DFT results

When P substituting for Al at the coincidence interface of NiAl(110) with N-terminated wurtzite AlN(0001̄) (preferred site, area per solute 0.93 nm², surface cell ratio 8:11, relative rotation 12.4°, residual AlN strain 3.7% / -2.7%) is calculated with r²SCAN (remark: an idealized interface, with no sites tried inside the AlN), the distance between the phosphorus solute and its closest nickel neighbor is 2.10 Å, the distance between the phosphorus solute and its closest aluminum neighbor is 2.50 Å, the Bader partial charge of the P impurity atom is -0.73 e and the Voronoi volume of the P solute is 10.5 Å^3.